| Compound | Space group | Case | Method | Remark | Result |
|---|---|---|---|---|---|
| Ca2Ga4Ge2LaSi2Y | C2/m | - | r2SCAN+SOC | doubtful: it includes the strain energy of another functional's geometry | mixing energy relative to Ca2LaYGa4Si4 and Ca2LaYGa4Ge4 in the C2/m structure 3.544 meV per atom |
| Ge7Si2Sn5 | R3m | H_i× center, simulation box of 42 atoms | r2SCAN | - | displacement d_max of the most displaced host atom 1.820 angstrom |
| F8Ge2Sn | - | V_F× center (site 1 of 3) in a sheet, simulation box of 33 atoms | HSE06 | - | vertical distance between the top and bottom atoms 3.140 angstrom; mean radial displacement of the defect's first coordination shell (positive outward) 0.095 angstrom; displacement d_max of the most displaced host atom 1.271 angstrom |
| CoTi4Zn3 | P4/mmm | - | r2SCAN | - | cell volume per atom 14.6 Å^3/atom |